Computed values

Compound & Space group & System & lab value & Functional & Remark & Result \\
\hline
AlCdAgTe$_3$ & Cm, #8 & - & - & HSEsol & - & net magnetic moment 0.0 μB per atom \\
Ni$_2$Se$_3$ & P-31c, #163 & - & - & r2SCAN+rVV10 & - & net magnetic moment 0.1 μB per atom \\
TiHfN$_2$ & P4/mmm, #123 & - & - & r2SCAN & - & formation energy -1.9 eV per atom \\
LaC & I4/mmm & - & - & r2SCAN & - & volume 20 Å³ per atom \\
HgP4 & P-3m1 & - & - & r2SCAN+D4 & - & bulk modulus 33 GPa \\
Bi$_3$Ba$_4$O$_{10}$ & I4/mmm, #139 & - & - & Meep, on r2SCAN & - & contrast of the mask's dense lines 100 %; mask's difference in best focus between two pitches 14.3 nm \\
MgSc2O4 & Pnma & - & - & r2SCAN & - & density 3.86 g/cm³; energy above competing phases 166 meV/atom; cohesive energy 6.46 eV/atom \\
Hf$_5$BN$_4$ & I4/m, #87 & - & - & r2SCAN & - & formation energy -1.7 eV per atom \\
AuSb$_3$ & R-3m, #166 & - & - & r2SCAN+rVV10 & - & bulk modulus 79 GPa \\
SnBeCu$_2$Te$_4$ & I-4, #82 & temperature: 600, carriers: holes, doping: 19 & - & r2SCAN & - & mobility of holes at 600 K by AMSET along the second-best axis 123 cm²/(V s); share of polar phonons in the pure crystal's scattering of holes at 600 K 86 %; rate at which polar phonons scatter holes in the pure crystal at 600 K 23.4 per ps; mobility with 10¹⁹ holes per cm³ at 600 K by AMSET 98 cm²/(V s); conductivity with 10¹⁹ holes per cm³ at 600 K by AMSET 367 S/cm; peak power factor with holes at 600 K by AMSET along the best axis 36.9 μW/(cm K²) \\
β-ZnPrPO & R-3m, #166 & (0001) surface plane & - & r2SCAN & 4f levels left out & ionization potential 4.8 eV \\
zinc-blende GaN & F-43m, #216 & - & GaN (P63mc): thermal conductivity = 2 W/(cm K) (single crystal, 1e+18 carriers per cm³, in the basal plane, 298 K, n-type, laser flash); GaN (wurtzite, P63mc): thermal conductivity = 225 W/(m K) (along c, low defect density, natural isotopes) & HSE06 & - & lattice thermal conductivity along a at 300 K by the Boltzmann equation in HSE06 226.27 W/(m K); lattice thermal conductivity along b at 300 K by the Boltzmann equation in HSE06 226.27 W/(m K); lattice thermal conductivity along c at 300 K by the Boltzmann equation in HSE06 226.27 W/(m K); free path beyond which half of the heat is carried at 300 K by the Boltzmann equation in HSE06 285.3 nm; mean lattice thermal conductivity with one isotope of each element at 300 K by the Boltzmann equation in HSE06 325.67 W/(m K); share of the heat-carrying phonons' scattering that is by four-phonon collisions at 300 K by the Boltzmann equation in HSE06 5.6 % \\
BaCu2O2 & I41/amd & temperature: 300, bands: hse06, doping: 20 & - & Boltzmann transport at a constant relaxation time (r2SCAN's bands fitted to HSE06's, with spin-orbit coupling) & - & Seebeck coefficient with 10²⁰ holes per cm³ at 300 K from the bands alone 209 μV/K; conductivity mass with 10²⁰ holes per cm³ at 300 K 1.99 mₑ; complexity factor with 10²⁰ holes per cm³ at 300 K 1.2; peak power factor with holes at 300 K for 10 fs 6.8 μW/(cm K²); peak power factor with holes at 300 K for 10 fs along the best axis 15.1 μW/(cm K²); ratio of the best axis's peak power factor with holes at 300 K to the worst axis's at that doping 5.7 \\
RbIn2Sn2 & I4/mmm & - & - & r2SCAN+rVV10 & - & formation energy -0.2 eV per atom \\
CoTe & P6$_3$/mmc, #194 & - & density = 8.77 g/cm³ (B8) & r2SCAN+rVV10 & - & density 8.45 g/cm³; energy above competing phases 83 meV/atom; cohesive energy 3.81 eV/atom; states at Fermi level 0.31 per eV per atom \\
antiperovskite InLa$_3$O & Pm-3m, #221 & - & - & phonons alone in PBEsol, at 300 K & - & mean free path of electrons at 300 K 8.2 nm \\
SrCoGe2O6 & C2/c & - & - & r2SCAN+U & - & density 5.11 g/cm³; energy above competing phases -5 meV/atom \\
Ga4TeSe3 & Cm & - & - & an optimally tuned hybrid with spin-orbit coupling & - & calculated band gap 1.8 eV \\
GeSeS & I212121 & temperature: 300 & - & r2SCAN+rVV10 & - & lattice thermal conductivity along c at 300 K by the Boltzmann equation in r2SCAN 5.54 W/(m K) \\
Ni$_6$Si$_2$B & P-62m, #189 & - & - & r2SCAN & - & shear modulus 87 GPa; Young's modulus 233 GPa \\
NaInTe2 & I4/mcm & (110) surface & - & r2SCAN+rVV10 & - & surface energy 0.3 J/m² \\
Li$_2$Si$_2$O$_5$ & Ccc2, #37 & temperature: 300, carriers: electrons, doping: 19 & - & AMSET in r2SCAN & - & mobility of electrons at 300 K by AMSET 93 cm²/(V s); Seebeck coefficient with 10¹⁹ electrons per cm³ at 300 K by AMSET -205 μV/K; peak power factor with electrons at 300 K by AMSET 3.2 μW/(cm K²) \\
NiRbAsO$_4$ & R-3, #148 & - & - & HSE06 & - & highest vibration at Γ, without the longitudinal shift, in HSE06 893 cm⁻¹; strength of the strongest infrared line in HSE06 1191 km/mol per formula unit; strength per volume of all the infrared lines in HSE06 27.94 km/mol per Å³; share of the strongest infrared line in the strength of all, in HSE06 39 %; frequency of the strongest infrared line in HSE06 758 cm⁻¹ \\
PdPt8 & I4/mmm & - & - & r2SCAN & - & ratio of the second-greatest to the greatest of the three principal plasma energies 1; share of sunlight that a flat surface absorbs 20 %; transmittance of daylight through a film 10 nm thick 17 %; plasmonic quality −ε1/ε2 at 633 nm 1.03; reflectance at 633 nm 78 %; contrast of the reflectance between polarisations at 633 nm 0 points \\